Task: estimate the rev-vdW-DF2 result for an ultrathin sheet of zirconium oxysulfide (space group P3m1, #156) (1 ML).
Answer: mean nearest-neighbor separation 2.280 Å, out-of-plane distance between the outermost atoms 2.433 Å and lattice parameter a 3.429 Å

Q: What does PBE+D3(BJ) give for an ultrathin sheet of HfSSe (space group P3m1, #156) (number of layers: 3)?
A: The mean nearest-neighbor separation is 2.585 Å, the out-of-plane distance between the outermost atoms is 14.92 Å and the average layer-to-layer distance is 5.941 Å.

Task: estimate the PBEsol result for PdTiSi$_2$(1 0 0) surface (space group Pmn2$_1$, #31) (d$_{slab}$ = 7.8 Å).
Answer: mean nearest-neighbor separation 2.494 Å, z$_{max}$ − z$_{min}$ of the slab's atomic positions 6.082 Å and minimum atomic pair distance r$_{min}$ 2.449 Å

Q: What does PBE give for WTa(1 1 0) surface (space group Pm$\bar{3}$m, #221) (d$_{slab}$ = 9.2 Å)?
A: The mean nearest-neighbor separation is 2.755 Å, the z$_{max}$ − z$_{min}$ of the slab's atomic positions is 6.793 Å and the minimum atomic pair distance r$_{min}$ is 2.747 Å.

Task: estimate the PBE result for the (11-20) surface of CdZnSSe (space group P3m1) (8.2 Å film).
Answer: mean nearest-neighbor separation 2.397 Å, z$_{max}$ − z$_{min}$ of the slab's atomic positions 6.578 Å and minimum atomic pair distance r$_{min}$ 2.270 Å

Task: estimate the PBEsol result for HfSiS(1 0 0) surface (space group P4/nmm, #129) (d$_{slab}$ = 8.8 Å).
Answer: mean nearest-neighbor separation 2.543 Å, z$_{max}$ − z$_{min}$ of the slab's atomic positions 7.217 Å and minimum atomic pair distance r$_{min}$ 2.478 Å

Task: estimate the PBE result for ordered AlSe$_{0.5}$S$_{0.5}$(1 0 0) surface (space group Pmn2$_1$, #31) (d$_{slab}$ = 9.4 Å).
Answer: mean nearest-neighbor separation 2.299 Å, z$_{max}$ − z$_{min}$ of the slab's atomic positions 8.085 Å and minimum atomic pair distance r$_{min}$ 2.171 Å

Task: estimate the PBEsol result for the (001) surface of Ti (space group Fm-3m) (10.1 Å film).
Answer: mean nearest-neighbor separation 2.767 Å, z$_{max}$ − z$_{min}$ of the slab's atomic positions 7.877 Å and minimum atomic pair distance r$_{min}$ 2.743 Å

Task: estimate the PBE result for the (11-20) surface of SrZnAlSi2 (space group P3m1) (6.2 Å film).
Answer: mean nearest-neighbor separation 2.559 Å, z$_{max}$ − z$_{min}$ of the slab's atomic positions 4.763 Å and minimum atomic pair distance r$_{min}$ 2.401 Å

Task: estimate the PBE result for the (11-20) surface of HfZrN2 (space group P-6m2) (6.3 Å film).
Answer: mean nearest-neighbor separation 2.138 Å, z$_{max}$ − z$_{min}$ of the slab's atomic positions 4.742 Å and minimum atomic pair distance r$_{min}$ 2.065 Å

Q: What does PBE give for Ni$_2$SrAs$_2$(1 0 1) surface (space group I4/mmm, #139) (d$_{slab}$ = 3.9 Å)?
A: The mean nearest-neighbor separation is 2.436 Å, the z$_{max}$ − z$_{min}$ of the slab's atomic positions is 2.905 Å and the minimum atomic pair distance r$_{min}$ is 2.298 Å.

Task: estimate the PBEsol result for V$_3$Ta$_2$CN$_4$(1 1 0) surface (space group I4/mmm, #139) (d$_{slab}$ = 8.4 Å).
Answer: mean nearest-neighbor separation 2.032 Å, z$_{max}$ − z$_{min}$ of the slab's atomic positions 6.744 Å and minimum atomic pair distance r$_{min}$ 1.918 Å

Q: What does PBEsol give for the (100) surface of MnCoAs (space group Pmm2) (12.4 Å film)?
A: The mean nearest-neighbor separation is 2.337 Å, the z$_{max}$ − z$_{min}$ of the slab's atomic positions is 10.87 Å and the minimum atomic pair distance r$_{min}$ is 2.257 Å.

Q: What does PBEsol give for fcc gold(0 0 1) surface (d$_{slab}$ = 6.1 Å)?
A: The mean nearest-neighbor separation is 2.860 Å, the z$_{max}$ − z$_{min}$ of the slab's atomic positions is 4.006 Å and the minimum atomic pair distance r$_{min}$ is 2.860 Å.

Task: estimate the PBE result for SRO(0 0 1) surface (space group Pnma, #62) (d$_{slab}$ = 11.2 Å).
Answer: mean nearest-neighbor separation 2.064 Å, z$_{max}$ − z$_{min}$ of the slab's atomic positions 10.48 Å and minimum atomic pair distance r$_{min}$ 1.842 Å

Task: estimate the LDA result for ordered Sr$_{0.6}$Ca$_{0.4}$O(0 1 0) surface (space group C2/m, #12) (d$_{slab}$ = 5.2 Å).
Answer: mean nearest-neighbor separation 2.308 Å, z$_{max}$ − z$_{min}$ of the slab's atomic positions 3.451 Å and minimum atomic pair distance r$_{min}$ 2.201 Å